| formula | symmetry | system | method | remark | gap between the layers (at 3.5% shear strain) [Å] | gap between the layers (at 7% shear strain) [Å] | gap between the layers (at 10.5% shear strain) [Å] | gap between the layers (at 14% shear strain) [Å] | gap between the layers (at 17.5% shear strain) [Å] | gap between the layers (at 21% shear strain) [Å] |
|---|---|---|---|---|---|---|---|---|---|---|
| boron nitride (BN) | P63/mmc, no. 194 | hexagonal layered structure, (10-10) plane sheared in [-12-10], with the other stresses fully relaxed | r2SCAN+rVV10 | past the first instability in r2SCAN+rVV10 | 3.262 | 3.258 | 3.248 | 3.240 | 3.231 | 3.218 |